| compound | symmetry | case | theory | mean distance from Ge to its nearest neighbour [Å] | mean distance from Sn to its nearest neighbour [Å] |
|---|---|---|---|---|---|
| ordered PtSn0.5Ge0.5O | Pc | superlattice with 2/2 periodicity | HSE | 1.826 | 2.030 |